Holes in Rb2LiAsO4 in Cmc21 was studied in HSE06 with spin–orbit coupling (remark: The holes are so heavy that they may hop rather than move in bands, which the calculation assumes), where its S (900 K, doping 1e+18 cm⁻³) equals 834 μV/K, its S (900 K, doping 1e+19 cm⁻³) equals 636 μV/K, its S (900 K, doping 1e+20 cm⁻³) equals 437 μV/K and its S (900 K, doping 1e+21 cm⁻³) equals 239 μV/K.

Within r2SCAN with spin–orbit coupling, free holes in SrIn2P2 in R-3m (remark: The undoped crystal's own electrons and holes change the coefficient by 10 μV/K or more up to 10¹⁸ per cm³ at 900 K, and the second set's often at heavier doping and lower temperature too. Those values hang on the gap, and on giving electrons and holes the same relaxation time. r2SCAN usually makes a gap too narrow. HSE06 gives these bands a gap of 0.95 eV) is found to have a S (900 K, doping 1e+18 cm⁻³) of 439 μV/K, a S (900 K, doping 1e+19 cm⁻³) of 291 μV/K and a S (900 K, doping 1e+20 cm⁻³) of 126 μV/K.

Electrons in the conduction band of InAlSe2 in I4/mcm was studied in HSE06 with spin–orbit coupling, where its S (900 K, doping 1e+18 cm⁻³) equals -2 μV/K, its S (900 K, doping 1e+19 cm⁻³) equals -4 μV/K and its S (900 K, doping 1e+20 cm⁻³) equals -23 μV/K.

Within HSE06 with spin–orbit coupling, electrons in the conduction band of AgZn3InS5 in P1 is found to have a S (900 K, doping 1e+18 cm⁻³) of -435 μV/K, a S (900 K, doping 1e+19 cm⁻³) of -243 μV/K and a S (900 K, doping 1e+20 cm⁻³) of -90 μV/K.

Within HSE06 with spin–orbit coupling, free holes in LaAsTe in Pnma is found to have a S (900 K, doping 1e+18 cm⁻³) of 5 μV/K, a S (900 K, doping 1e+19 cm⁻³) of 187 μV/K, a S (900 K, doping 1e+20 cm⁻³) of 229 μV/K and a S (900 K, doping 1e+21 cm⁻³) of 66 μV/K.

Within HSE06 with spin–orbit coupling, electrons in the conduction band of α-BaZn2As2 in Pnma is found to have a S (900 K, doping 1e+18 cm⁻³) of -423 μV/K, a S (900 K, doping 1e+19 cm⁻³) of -345 μV/K and a S (900 K, doping 1e+20 cm⁻³) of -168 μV/K.

Within HSE06 with spin–orbit coupling, electrons in the conduction band of In2O3 in Pnma is found to have a S (900 K, doping 1e+18 cm⁻³) of -410 μV/K, a S (900 K, doping 1e+19 cm⁻³) of -220 μV/K and a S (900 K, doping 1e+20 cm⁻³) of -76 μV/K.

Free holes in Ag2CdSiO4 in I-4 was studied in r2SCAN with spin–orbit coupling (remark: The undoped crystal's own electrons and holes change the coefficient by 10 μV/K or more up to 10¹⁸ per cm³ at 300 K, up to 10¹⁹ at 600 K and up to 10²⁰ at 900 K, and the second set's often at heavier doping and lower temperature too. Those values, of which some even have their sign reversed, hang on the gap, and on giving electrons and holes the same relaxation time. r2SCAN usually makes a gap too narrow. HSE06 gives these bands a gap of 1.24 eV), where its S (900 K, doping 1e+18 cm⁻³) equals -142 μV/K, its S (900 K, doping 1e+19 cm⁻³) equals -103 μV/K, its S (900 K, doping 1e+20 cm⁻³) equals 196 μV/K and its S (900 K, doping 1e+21 cm⁻³) equals 124 μV/K.

Within HSE06 with spin–orbit coupling, electrons in the conduction band of triclinic BiNbO4 is found to have a S (900 K, doping 1e+18 cm⁻³) of -793 μV/K, a S (900 K, doping 1e+19 cm⁻³) of -595 μV/K, a S (900 K, doping 1e+20 cm⁻³) of -396 μV/K and a S (900 K, doping 1e+21 cm⁻³) of -198 μV/K.

Electrons in the conduction band of Ba2CdB6O12 in R-3 was studied in HSE06 with spin–orbit coupling, where its S (900 K, doping 1e+18 cm⁻³) equals -561 μV/K, its S (900 K, doping 1e+19 cm⁻³) equals -364 μV/K and its S (900 K, doping 1e+20 cm⁻³) equals -178 μV/K.

Within HSE06 with spin–orbit coupling, electrons in the conduction band of ZnSnAsP in I212121 is found to have a S (900 K, doping 1e+18 cm⁻³) of -385 μV/K, a S (900 K, doping 1e+19 cm⁻³) of -229 μV/K and a S (900 K, doping 1e+20 cm⁻³) of -182 μV/K.

Holes in SrZrV2O8 in C2/m was studied in HSE06 with spin–orbit coupling, where its S (900 K, doping 1e+18 cm⁻³) equals 780 μV/K, its S (900 K, doping 1e+19 cm⁻³) equals 581 μV/K, its S (900 K, doping 1e+20 cm⁻³) equals 384 μV/K and its S (900 K, doping 1e+21 cm⁻³) equals 194 μV/K.

Within HSE06 with spin–orbit coupling, electrons in the conduction band of CsCuO in Cmcm is found to have a S (900 K, doping 1e+18 cm⁻³) of -692 μV/K, a S (900 K, doping 1e+19 cm⁻³) of -493 μV/K, a S (900 K, doping 1e+20 cm⁻³) of -297 μV/K and a S (900 K, doping 1e+21 cm⁻³) of -116 μV/K.

Electrons in the conduction band of rock-salt RbH in Fm-3m was studied in HSE06 with spin–orbit coupling, where its S (900 K, doping 1e+18 cm⁻³) equals -664 μV/K, its S (900 K, doping 1e+19 cm⁻³) equals -466 μV/K, its S (900 K, doping 1e+20 cm⁻³) equals -272 μV/K and its S (900 K, doping 1e+21 cm⁻³) equals -106 μV/K.

Within HSE06 with spin–orbit coupling, electrons in BaCa2O3 in P-3m1 is found to have a S (900 K, doping 1e+18 cm⁻³) of -686 μV/K, a S (900 K, doping 1e+19 cm⁻³) of -488 μV/K, a S (900 K, doping 1e+20 cm⁻³) of -293 μV/K and a S (900 K, doping 1e+21 cm⁻³) of -118 μV/K.

Within r2SCAN with spin–orbit coupling, free holes in CdP2 in I4122 (remark: The undoped crystal's own electrons and holes change the coefficient by 10 μV/K or more up to 10¹⁸ per cm³ at 900 K, and the second set's often at heavier doping and lower temperature too. Those values hang on the gap, and on giving electrons and holes the same relaxation time. r2SCAN usually makes a gap too narrow. HSE06 gives these bands a gap of 1.36 eV) is found to have a S (900 K, doping 1e+18 cm⁻³) of 589 μV/K, a S (900 K, doping 1e+19 cm⁻³) of 440 μV/K, a S (900 K, doping 1e+20 cm⁻³) of 247 μV/K and a S (900 K, doping 1e+21 cm⁻³) of 89 μV/K.